Crystal & Space group & System & Theory & Remark & Result & measured \\
\hline
In2GaPAs2 & P3m1 & under uniaxial strain of +3% in the [0001] direction & PBEsol & - & volume 25.9 Å^3/atom & - \\
L12 TaCo3 & Pm-3m & ε_biax = +1.5% in the (111) plane & PBEsol & - & density of electronic states g(E) within roughly 0.2 eV on either side of the Fermi level 1.038 states/eV per atom; Fermi-surface average of vF 2.429 10⁵ m/s; mean in-plane stress σ∥ (positive = tensile) 8.153 GPa & - \\
IrCoNi2Si4 & Pm & - & PBEsol & - & formation energy -0.63 eV per atom & - \\
Ge4SiC3 & P3m1 & - & r2SCAN & doubtful & density of electronic states g(E) within roughly 0.2 eV on either side of the Fermi level 0.208 states/eV per atom & - \\
ordered AlAs0.5Sb0.5 & P-4m2 & - & PBEsol & doubtful & average ε∞ 11.27; n∞ (orientational average) 3.357 & - \\
wurtzite AlSb & P63mc & - & PET-OMat-S (machine-learned potential) & - & second-order elastic constant C44 24.29 GPa; Poisson's ratio (Voigt–Reuss–Hill average) 0.251; Vickers hardness HV from an empirical formula 4.249 GPa; speed of sound (longitudinal, polycrystalline) 4.549 km s⁻¹; shear sound speed (polycrystalline) 2.625 km s⁻¹; Debye temperature from elastic wave velocities 278.5 K & AlSb (F-43m): Poisson's ratio = 0.26 (polycrystal, 298 K), longitudinal speed of sound = 4.91 km/s, transverse speed of sound = 2.84 km/s, Debye temperature = 292 K; AlSb (zinc blende, F-43m): microindentation hardness = 400 kgf/mm² (20 g load, PMT-3 microhardness tester) \\
ordered Ge0.25Si0.75 & R-3m & - & LDA & - & lowest zone-centre optic mode frequency (negative when imaginary) 33.48 cm-1 & - \\
Pt3NiGe2Si2 & Pm & ε_biax = +3% in the (001) plane & PBEsol & - & unit-cell edge length a 5.745 Å; lattice parameter b 3.670 Å; cell length c 5.769 Å; mass per unit volume 11.54 g/cm^3; average nearest-neighbour interatomic distance 2.415 Å; min. Pt–1NN distance 2.438 Å & - \\
InGaNSb & Pmm2 & - & MACE-MPA-0 (machine-learned potential) & doubtful: it relaxed to a cell whose proportions differ from the given one's by over 8% & arithmetic mean of the Voigt and Reuss shear moduli 13.36 GPa; Young's modulus E in the Hill approximation 37.18 GPa & - \\
In2GaAlO6 & Cm & -3% uniaxial strain along [010], other dimensions held & PBEsol & - & calculated lowest direct band-gap energy E_dir 1.579 eV & - \\
ThCr2Si2-type BaCo2As2 & I4/mmm & - & RPBE & - & net magnetization 0.24 μ_B/atom & - \\
PdNi3In2 & P-6m2 & -1.5% biaxial strain in the (0001) plane & PBEsol & - & density of electronic states g(E) within roughly 0.2 eV on either side of the Fermi level 0.829 states/eV per atom; energy relative to the unstrained structure 6.857 meV atom⁻¹; mean in-plane stress σ∥ (positive = tensile) -4.641 GPa & - \\
ordered Si2.5Ge0.5N4 & Pm & under uniaxial strain of +3% in the [100] direction & HSE06@PBE & - & calculated band gap Eg 5.41 eV & - \\
ZrS2 & - & 2D slab & HSEsol & - & calculated band gap Eg 2.01 eV & - \\
Pb3ICl5 & - & sheet & PBE & - & calculated band gap Eg 2.94 eV & - \\
InGa2AuSb4 & Pmm2 & - & PET-OMat-S (machine-learned potential) & - & K0 43 GPa & - \\
zinc-blende CdS & F-43m & -1% uniaxial strain along [001] & PBEsol & - & energy relative to the unstrained structure 0.217 meV atom⁻¹; axial stress under uniaxial loading (tensile positive) -0.265 GPa & - \\
CuZnPCl & - & sheet, on the lattice of MnZnPCl & PBE & - & net magnetization 0.14 μ_B/atom & - \\
tetragonal WSi2 & - & under uniaxial strain of -1% in the [001] direction & PBEsol & - & strain averaged over the two transverse directions 0.179 % & - \\
BaAl2HfO6 & R32 & - & PET-OMAD-S (machine-learned potential) & - & volume 10.8 Å^3/atom & - \\
GeZn5O6 & P3m1 & - & HSE06@PBE & - & calculated band gap Eg 1.27 eV & - \\
InGaAlN3 & P3m1 & external pressure of 6 GPa & PBE & - & relative volume variation -3.509 % & - \\
CdHgZn2S4 & P3m1 & ε_biax = +1.2% in the (0001) plane & SevenNet-0 (machine-learned potential) & - & volume 23.7 Å^3/atom & - \\
Ti2Fe4SnC & P4/mmm & ε_biax = -1.2% in the (100) plane & LDA & - & density of states at the Fermi energy 0.169 states/eV per atom; energy relative to the unstrained structure 3.633 meV atom⁻¹; mean in-plane stress σ∥ (positive = tensile) -4.715 GPa & - \\
Sb2SeTe2 & - & 2D slab & PBEsol & without LO-TO splitting & top zone-centre optical mode 186 cm-1 & - \\
BaPbTi2O6 & Pmm2 & under uniaxial strain of -1% in the [001] direction & r2SCAN & - & calculated band gap Eg 2.37 eV & - \\
AuInSn & P3m1 & - & PBE & - & volume 25.0 Å^3/atom & - \\
W2MoO9 & Cmmm & under uniaxial strain of +1% in the [100] direction & PBE & doubtful: the gap is so narrow that the bands may be inverted & reciprocal of the direction-averaged inverse hole effective mass 1.935 m_0 & - \\
FeMnGe & P63/mmc & - & PW91 & - & calculated band gap Eg 0.00 eV & - \\
cubic BaTiO3 & - & ε_biax = -0.75% in the (001) plane & optB86b-vdW & - & electron band mass 0.57 m_0 & unstrained BaTiO3 (phase not stated): electron mass = 10 m_e (smallest effective mass, slightly oxygen-deficient) \\
ScIn2AlO6 & R3 & ordered, space group R3, 58% unlike pairs & SevenNet-l3i5+D3(BJ) (machine-learned potential) & - & volume 11.5 Å^3/atom & - \\
Sc3InGa2N6 & P3m1 & (0001) in-plane biaxial strain of -3.6%, no out-of-plane cell relaxation & r2SCAN & without LO-TO splitting & top zone-centre optical mode 743 cm-1 & - \\